First-principles data

crystal & symmetry & functional & result \\
\hline
ErSCl & Pmmn, #59 & r²SCAN+rVV10 & shear modulus 20.0 GPa; Young's modulus 49.7 GPa; Poisson ratio 0.24; density 5.05 g/cm³; hydrostatic bulk modulus 24.5 GPa; universal anisotropy index 3.3 \\
La₄CaAs₅ & Immm, #71 & r²SCAN+rVV10 & plasma frequency 2.27 eV; rms Fermi velocity 2.92 ×10⁵ m/s; resistivity times mean free path 30.8 ×10⁻¹⁶ Ω m²; lowest plasma frequency 1.80 eV; highest plasma frequency 2.64 eV; resistivity times mean free path along best axis 23.0 ×10⁻¹⁶ Ω m² \\
ZnIr₃Mo₂ & P4/mmm, #123 & r2SCAN & formation energy -0.32 eV per atom \\
TiNaCl₂F₂ & C2/c, #15 & HSE06 & computed least direct gap 3.51 eV \\
C₁₇H₁₆N₄O₂ & P-1, #2 & r²SCAN+rVV10 & electron density of states mass 2.1 m_e; effective density of conduction states at 300 K 7.9e+19 per cm³; distance to the next conduction band 0.01 eV; hole mass 2.9 m_e; hole density of states mass 5.5 m_e; effective density of valence states at 300 K 3.2e+20 per cm³ \\
Cs5AgBi2 & R-3m & r²SCAN + spin-orbit coupling & valence spin splitting 0.00 meV; valence spin splitting coefficient α 0.00 eV Å; conduction spin splitting 0.00 meV; conduction spin splitting coefficient α 0.00 eV Å \\
GaY₄SbS₉ & Aea2, #41 & r2SCAN & quadrupole coupling size (Sb) 337 MHz; highest NQR line (Sb) 94.4 MHz \\
Zn₂IrMn & Fm-3m, #225 & r2SCAN & wavelength (dip in reflectance) 570 nm; reflectance (dip in reflectance) 53 % \\
RbCuAlP₂O₈ & P2₁/c, #14 & r²SCAN+U & largest spin moment within a sphere 0.74 μB; best other order less best altermagnet -1.3 meV per magnetic atom \\
Pt₆CrTi & P4/mmm, #123 & r2SCAN & resistivity times mean free path along worst axis 13.5 ×10⁻¹⁶ Ω m²; spin polarisation of current -5 % \\
TaFeRuZn & F-43m & r2SCAN & states at Fermi level with spin-orbit coupling 0.33 per eV per atom; cohesive energy with spin-orbit coupling 5.07 eV/atom \\
Y2Zn5Ge & Cmcm & r2SCAN & resistivity times mean free path along worst axis 57.3 ×10⁻¹⁶ Ω m² \\